Calculated properties

Crystal & System & Theory & Remark & Result \\
\hline
clean Ru(0001) & C atom (bonded to N and 3 C) of intact adsorbed tBuNH2, coverage 0.99 × 10¹⁴ cm⁻² & PBEsol ΔSCF on r2SCAN+rVV10 geometries & its lab check passed, but had no case like this & core-level C 1s binding energy (from the Fermi level, calibrated to one measured line) 286.37 eV \\
low-cristobalite SiO$_{2}$ (101) facet terminated by single silanols at 4.9/nm² & C atom (bonded to 3 H and Al) of intact adsorbed AlMe, coverage 0.61 × 10¹⁴ cm⁻² & HSE06 ΔSCF on r2SCAN+rVV10 geometries & its lab check passed, but had no case like this & core-level C 1s binding energy (from the vacuum level of the adsorbate-free surface, calibrated to one measured line) 288.37 eV \\
gaseous (diethylamino)trimethylsilane (SiMe3(NEt2)) & C atom (bonded to 2 H, N and C; one of 2 alike), single molecule in vacuum & RPBE ΔSCF on r2SCAN+rVV10 geometries & - & core-level C 1s binding energy (from the vacuum level, calibrated to one measured line) 291.01 eV; core-level C 1s binding-energy shift (relative to C bonded to 4 H in gaseous CH4) 0.17 eV \\
β-Si$_{3}$N$_{4}$ (0001) with surface densities of 6.0 nm⁻² for NH$_{2}$ and 6.0 nm⁻² for NH & C atom (in a molecule with no bond to the surface; bonded to 2 O and C) of intact adsorbed acetic acid, coverage 0.67 × 10¹⁴ cm⁻² & r2SCAN ΔSCF on r2SCAN+rVV10 geometries & its lab check passed, but had no case like this; less sure, as electrons probably drifted into a level that the hole pulls down & core-level C 1s binding energy (from the vacuum level of the adsorbate-free surface, calibrated to one measured line) 292.92 eV \\
H-covered Si(100)-p(2×1) with all dimers doubly occupied (one H per dimer Si) & C atom (in C5H3F6O2; bonded to H, O and 2 C) of reacted hexafluoroacetylacetone (enol) (turned into C5H3F6O2 (with H from the slab, on Si)), coverage 0.85 × 10¹⁴ cm⁻² & r2SCAN ΔSCF on r2SCAN+rVV10 geometries & its lab check passed, but had no case like this; other products may be lower & core-level C 1s binding energy (from the vacuum level of the adsorbate-free surface, calibrated to one measured line) 291.99 eV \\
Mo(110) slab with a p(2×1) array of O adatoms in threefold-coordinated hollows (½ monolayer) & C atom (bonded to 3 H and S) of intact adsorbed MeSO3H, coverage 0.89 × 10¹⁴ cm⁻² & RPBE ΔSCF on r2SCAN+rVV10 geometries & its lab check passed, but had no case like this; at best metastable, as a reacted form is lower & core-level C 1s binding energy (from the Fermi level, calibrated to one measured line) 285.81 eV \\
clean CoSi$_{2}$(111) surface with Si–Co–Si trilayer termination & C atom (bonded to 2 F and C, and to Si of the surface; one of 2 alike) of intact adsorbed hexafluorobutadiene, coverage 0.91 × 10¹⁴ cm⁻² & r2SCAN ΔSCF on r2SCAN+rVV10 geometries & its lab check passed, but had no case like this; at best metastable, as a reacted form is lower & core-level C 1s binding energy (from the Fermi level, calibrated to one measured line) 287.99 eV \\
AlN(0001), with NH2 on three in four of the top Al atoms and NH3 on the rest & C atom (in C5HF6O2, which has no bond to the surface; bonded to 3 F and C; one of 2 alike) of reacted hexafluoroacetylacetone (enol) (split into C5HF6O2 (with no bond to the surface) and H (on N)), coverage 1.00 per nm² & PBEsol ΔSCF on r2SCAN+rVV10 geometries & its lab check passed, but had no case like this; the slab has an unscreened polarization field; the slab's own field lowers the top's lines by roughly 0.55 eV against the substrate's; other products may be lower & core-level C 1s binding energy (from the vacuum level of the adsorbate-free surface, calibrated to one measured line) 295.68 eV \\
bare α-Al2O3(0001) & C atom (in C6H18N3Zr; bonded to 3 H and N; C-N 1.47 Å; one of 5 alike) of reacted ZrCp(NMe2)3 (split into C6H18N3Zr (on Al and O) and C5H5 (on Al)), coverage 0.73 per nm² & PBEsol ΔSCF on r2SCAN+rVV10 geometries & its lab check passed, but had no case like this; other products may be lower & core-level C 1s binding energy (from the vacuum level of the adsorbate-free surface, calibrated to one measured line) 290.85 eV \\
clean surface of InGaZnO$_{4}$ in the amorphous phase & C atom (bonded to 3 H and In; C-In 2.16 Å) of intact adsorbed (3-dimethylaminopropyl)dimethylindium, coverage 0.86 × 10¹⁴ cm⁻² & HSE06 ΔSCF on r2SCAN+rVV10 geometries & its lab check passed, but had no case like this; one small patch, and a learned potential made the glass; partly dissociated, with a bond stretched by over 18%; at best metastable, as a reacted form is lower & core-level C 1s binding energy (from the vacuum level of the adsorbate-free surface, calibrated to one measured line) 290.20 eV \\
bare RuAl(110) & C atom (bonded to H, 2 C and Ru, and to Ru of the surface) of intact adsorbed Ru(EtCp)2, coverage 1.00 per nm² & PBEsol ΔSCF on r2SCAN+rVV10 geometries & its lab check passed, but had no case like this; partly dissociated, with a bond stretched by over 18%; at best metastable, as a reacted form is lower & core-level C 1s binding energy (from the Fermi level, calibrated to one measured line) 284.89 eV \\
clean Co(0001) & C atom (in C2H5; bonded to 3 H and C, and to Co of the surface) of reacted AlEt3 (split into C4H10Al (on Co) and C2H5 (on Co)), coverage 1.19 × 10¹⁴ cm⁻² & r2SCAN ΔSCF on r2SCAN+rVV10 geometries & its lab check passed, but had no case like this; other products may be lower & core-level C 1s binding energy (from the Fermi level, calibrated to one measured line) 284.74 eV \\
clean Ir(111) & C atom (in CH3In; bonded to 3 H and In) of reacted InMe3 (split into CH3In (on Ir) and 2 × CH3 (on Ir)), coverage 0.98 × 10¹⁴ cm⁻² & PBEsol ΔSCF on r2SCAN+rVV10 geometries & its lab check passed, but had no case like this; other products may be lower; a charge-transfer final state, so the main line may lie higher & core-level C 1s binding energy (from the Fermi level, calibrated to one measured line) 283.74 eV \\
fluorinated monoclinic HfO2(-111), with 18.3 F per nm² & C atom (bonded to 3 H and Si; one of 2 alike) of intact adsorbed SiMe2(NMe2)2, coverage 0.76 per nm² & HSE06 ΔSCF on r2SCAN+rVV10 geometries & its lab check passed, but had no case like this; the surface is metastable, as it has a lower form; a bond of the surface opens & core-level C 1s binding energy (from the vacuum level of the adsorbate-free surface, calibrated to one measured line) 292.20 eV \\
clean C54-TiSi$_{2}$(001) & C atom (bonded to 3 H and Si; one of 3 alike) of intact adsorbed SiMe3Cl, coverage 0.64 × 10¹⁴ cm⁻² & RPBE ΔSCF on r2SCAN+rVV10 geometries & its lab check passed, but had no case like this; the thin slab distorts; the surface is metastable, as it has a lower form; at best metastable, as a reacted form is lower; a charge-transfer final state, so the main line may lie higher & core-level C 1s binding energy (from the Fermi level, calibrated to one measured line) 285.83 eV \\
gaseous (1,3-cyclohexadiene)(methylcyclopentadienyl)iridium (Ir(MeCp)(chd)) & C atom (bonded to 2 H and 2 C; one of 2 alike), single molecule in vacuum & RPBE ΔSCF on r2SCAN+rVV10 geometries & its lab check passed, but lacked some of these elements & core-level C 1s binding energy (from the vacuum level, calibrated to one measured line) 289.80 eV; core-level C 1s binding-energy shift (relative to C bonded to 4 H in gaseous CH4) -1.04 eV \\
clean Pt(111) & C atom (in C5MoO5; bonded to O and Mo, and to Pt of the surface; one of 3 alike) of the adsorbed product of the step Mo(CO)6 → Mo(CO)5* + CO*, coverage 0.94 × 10¹⁴ cm⁻² & r2SCAN ΔSCF on r2SCAN+rVV10 geometries & its lab check passed, but had no case like this; the program warned about the relaxation's electronic state; the product may have lower forms & core-level C 1s binding energy (from the Fermi level, calibrated to one measured line) 285.42 eV \\